First-principles data

Task: estimate the rev-vdW-DF2 result for the reaction MoO2F2* → MoOF2* + O* on Mo(110) precovered with 7.1 CH3 per nm² (1.12 nm² cell).
Answer: Mo-O distance in the transition state (breaking bond) 2.67 Å, magnitude of the transition state's imaginary frequency (rigid slab) 103 cm-1, net Bader charge on the adsorbate in the transition state -2.20 e and zero-point correction to the forward barrier -0.03 eV